First-principles data

At the r²SCAN level, Mn4GaAl5 (space group C2/m) shows a formation energy of -0.2 eV atom⁻¹. According to r²SCAN+rVV10, a 2D sheet of Bi2Sb4S4Te5 (space group Cm) (1-layer slab) has an ionisation energy of 5.3 eV. At the r²SCAN+rVV10 level, a 2D sheet of CoC4N2H8O4 (space group C2/m) (1-layer slab) shows a largest local magnetic moment (spin contribution) of 2.644 μ_B. According to r²SCAN, a 2D sheet of ZrTe has a vacuum work function of 3.7 eV. According to HSE03, the TiTaNbRu3 (1 1 0) surface (space group P4mm) (6.5 Å thin film) (remark: doubtful: it includes the strain energy of another functional's geometry) has a γ_surf of 2.6 J/m2. According to GGA-PBEsol, the (100) surface of Pt4Cu (space group I4/m) (9.1 Å film) has a γ_surf of 2.6 J/m2. At the r²SCAN level, K2MnI5Cl (space group I4mm) (remark: doubtful: the cell and its end members may not have kept one structure) shows a mixing energy relative to K2MnCl6 and K2MnI6 in the Fm-3m structure of 8.745 meV/atom. At the GGA-PBEsol level, the neutral B interstitial in Sr2AuIn7 (space group P4mm) (30-atom simulation cell) shows a N(E) within ~0.4 eV of EF of 0.330 states/eV per atom. At the DD-RSH-CAM level, a neutral H vacancy in Na2HOBr (space group P21/m) (30-atom simulation cell) (remark: doubtful) shows a computed largest gap near EF of 6.473 eV. According to PET-OMat-S (machine-learned potential), the Sc2Rh3Ga (10-10) surface (space group P-3m1) (7.6 Å thin film) has a γ_surf of 1.7 J/m2. At the GGA-PBEsol level, Y2MnS4 (space group I41/amd) shows a largest local magnetic moment (spin contribution) of 4.199 μ_B. At the r²SCAN level, a (010) film of YPtAg (about 14 Å thick (on the ordered crystal's own axes), with Nd for the outermost Y) (remark: doubtful: the cell isn't fully relaxed) shows a N(E) within ~0.2 eV of EF of 1.026 states/eV per atom, a degree of spin polarisation around EF of 55.43 % and a largest local magnetic moment (spin contribution) of 3.343 μ_B. At the r²SCAN level, the Cu3Sn (1 1 1) surface (space group Pm-3m) (6.6 Å thin film) shows a γ_surf of 0.8 J/m2. At the SevenNet-l3i5 (machine-learned potential) level, the NaF3 (11-20) surface (space group R-3m) (7.4 Å thin film) shows a γ_surf of 0.3 J/m2. According to BEEF-vdW, the NbCuSe2 (11-20) surface (space group P63mc) (3.5 Å thin film) has a N(E) within ~0.2 eV of EF of 1.051 states/eV per atom. According to vdW-DF3-opt1, the HfCuGe2 (1 0 0) surface (space group P4/nmm) (5.6 Å thin film) has a vacuum work function of 4.5 eV.